Calculated properties

SnPbSe2 (space group Pmc21)
functional: r2SCAN-L
remark: doubtful: it includes the strain energy of another functional's geometry
ΔH_mix relative to SnSe (Pnma) and PbSe (Pnma): 10.64 meV atom⁻¹